Simulation summary

Formula & Case & Theory & Remark & Result \\
\hline
gaseous HfEtCl2 & name: dichloro(ethyl)hafnium & ωB97M-V//ωB97X-D3(BJ) & - & Hf 5d AO contribution to the excess-electron MO (optimized anion) 52 %; Hf 6s AO contribution to the excess-electron MO (optimized anion) 39 %; added-electron orbital character not attributable to occupied free-atom shells (geometry-optimized anion) 6 %; RMS orbital radius of the additional electron in the relaxed negative ion 2.1 angstrom \\
gaseous HfBr2 & name: hafnium dibromide & ωB97M-V//ωB97X-D3(BJ) & - & Hf 5d AO contribution to the excess-electron MO (optimized anion) 89 %; Hf 6s AO contribution to the excess-electron MO (optimized anion) 5 %; added-electron orbital character not attributable to occupied free-atom shells (geometry-optimized anion) 6 %; RMS orbital radius of the additional electron in the relaxed negative ion 1.5 angstrom \\
gaseous HfCp(OH)2 & name: (cyclopentadienyl)dihydroxohafnium & ωB97M-V//ωB97X-D3(BJ) & - & Hf 5d AO contribution to the excess-electron MO (optimized anion) 45 %; Hf 6s AO contribution to the excess-electron MO (optimized anion) 36 %; H 1s AO contribution to the excess-electron MO (optimized anion) 5 %; C 2p AO contribution to the excess-electron MO (optimized anion) 4 %; added-electron orbital character not attributable to occupied free-atom shells (geometry-optimized anion) 9 %; RMS orbital radius of the additional electron in the relaxed negative ion 2.3 angstrom \\
gaseous Hf(SiCl3)Cl3 & name: trichloro(trichlorosilyl)hafnium & ωB97M-V//ωB97X-D3(BJ) & - & Hf 5d AO contribution to the excess-electron MO (optimized anion) 65 %; Cl 3p AO contribution to the excess-electron MO (optimized anion) 12 %; Hf 6s AO contribution to the excess-electron MO (optimized anion) 6 %; added-electron orbital character not attributable to occupied free-atom shells (geometry-optimized anion) 12 %; RMS orbital radius of the additional electron in the relaxed negative ion 1.8 angstrom \\
gaseous HfCp2F & name: bis(cyclopentadienyl)fluorohafnium & ωB97M-V//ωB97X-D3(BJ) & - & Hf 5d AO contribution to the excess-electron MO (optimized anion) 56 %; C 2p AO contribution to the excess-electron MO (optimized anion) 26 %; Hf 6s AO contribution to the excess-electron MO (optimized anion) 14 %; RMS orbital radius of the additional electron in the relaxed negative ion 2.1 angstrom \\
gaseous HfCpH3 & name: (cyclopentadienyl)trihydridohafnium & ωB97M-V//ωB97X-D3(BJ) & - & Hf 5d AO contribution to the excess-electron MO (optimized anion) 69 %; C 2p AO contribution to the excess-electron MO (optimized anion) 23 %; added-electron orbital character not attributable to occupied free-atom shells (geometry-optimized anion) 5 %; RMS orbital radius of the additional electron in the relaxed negative ion 1.9 angstrom \\
gaseous Hf(MeCp)2 & name: bis(methylcyclopentadienyl)hafnium & ωB97M-V//ωB97X-D3(BJ) & more diffuse functions might bind the anion more & Hf 5d AO contribution to the excess-electron MO (optimized anion) 63 %; C 2p AO contribution to the excess-electron MO (optimized anion) 21 %; Hf 6s AO contribution to the excess-electron MO (optimized anion) 6 %; added-electron orbital character not attributable to occupied free-atom shells (geometry-optimized anion) 10 %; RMS orbital radius of the additional electron in the relaxed negative ion 2.3 angstrom \\
gaseous HfCp(OMe) & name: (cyclopentadienyl)(methoxo)hafnium & ωB97M-V//ωB97X-D3(BJ) & - & Hf 5d AO contribution to the excess-electron MO (optimized anion) 76 %; C 2p AO contribution to the excess-electron MO (optimized anion) 13 %; Hf 6s AO contribution to the excess-electron MO (optimized anion) 6 %; RMS orbital radius of the additional electron in the relaxed negative ion 1.8 angstrom \\
gaseous HfCp2Cl & name: chlorobis(cyclopentadienyl)hafnium & ωB97M-V//ωB97X-D3(BJ) & - & Hf 5d AO contribution to the excess-electron MO (optimized anion) 57 %; C 2p AO contribution to the excess-electron MO (optimized anion) 27 %; Hf 6s AO contribution to the excess-electron MO (optimized anion) 11 %; RMS orbital radius of the additional electron in the relaxed negative ion 2.1 angstrom \\
gaseous HfCl3(OEt) & name: trichloro(ethoxo)hafnium & ωB97M-V//ωB97X-D3(BJ) & - & Hf 5d AO contribution to the excess-electron MO (optimized anion) 59 %; Hf 6s AO contribution to the excess-electron MO (optimized anion) 25 %; Cl 3p AO contribution to the excess-electron MO (optimized anion) 7 %; added-electron orbital character not attributable to occupied free-atom shells (geometry-optimized anion) 8 %; RMS orbital radius of the additional electron in the relaxed negative ion 1.8 angstrom \\
gaseous HfCl(OMe)3 & name: chlorotrimethoxohafnium & ωB97M-V//ωB97X-D3(BJ) & the ion is at best metastable & Hf 5d AO contribution to the excess-electron MO (optimized anion) 57 %; Hf 6s AO contribution to the excess-electron MO (optimized anion) 34 %; RMS orbital radius of the additional electron in the relaxed negative ion 1.9 angstrom \\
gaseous HfCp(OMe)3 & name: (cyclopentadienyl)trimethoxohafnium & ωB97M-V//ωB97X-D3(BJ) & the ion is at best metastable & Hf 5d AO contribution to the excess-electron MO (optimized anion) 59 %; Hf 6s AO contribution to the excess-electron MO (optimized anion) 23 %; C 2p AO contribution to the excess-electron MO (optimized anion) 7 %; O 2p AO contribution to the excess-electron MO (optimized anion) 6 %; RMS orbital radius of the additional electron in the relaxed negative ion 2.0 angstrom \\
gaseous HfH2F2 & name: difluorodihydridohafnium & ωB97M-V//ωB97X-D3(BJ) & - & Hf 5d AO contribution to the excess-electron MO (optimized anion) 73 %; Hf 6s AO contribution to the excess-electron MO (optimized anion) 14 %; added-electron orbital character not attributable to occupied free-atom shells (geometry-optimized anion) 11 %; RMS orbital radius of the additional electron in the relaxed negative ion 1.8 angstrom \\
gaseous HfMeCl3 & name: trichloro(methyl)hafnium & ωB97M-V//ωB97X-D3(BJ) & - & Hf 5d AO contribution to the excess-electron MO (optimized anion) 64 %; Hf 6s AO contribution to the excess-electron MO (optimized anion) 19 %; Cl 3p AO contribution to the excess-electron MO (optimized anion) 7 %; added-electron orbital character not attributable to occupied free-atom shells (geometry-optimized anion) 9 %; RMS orbital radius of the additional electron in the relaxed negative ion 1.8 angstrom \\
gaseous Hf(NMe2)3(NEtMe) & name: tris(dimethylamido)(ethylmethylamido)hafnium & ωB97M-V//ωB97X-D3(BJ) & the ion is at best metastable & Hf 5d AO contribution to the excess-electron MO (optimized anion) 54 %; Hf 6s AO contribution to the excess-electron MO (optimized anion) 22 %; N 2p AO contribution to the excess-electron MO (optimized anion) 4 %; added-electron orbital character not attributable to occupied free-atom shells (geometry-optimized anion) 11 %; RMS orbital radius of the additional electron in the relaxed negative ion 2.2 angstrom \\
gaseous Hf(OtBu)4 & name: tetrakis(tert-butoxo)hafnium & ωB97M-V//ωB97X-D3(BJ) & the ion is at best metastable & Hf 5d AO contribution to the excess-electron MO (optimized anion) 57 %; Hf 6s AO contribution to the excess-electron MO (optimized anion) 33 %; added-electron orbital character not attributable to occupied free-atom shells (geometry-optimized anion) 4 %; RMS orbital radius of the additional electron in the relaxed negative ion 1.9 angstrom \\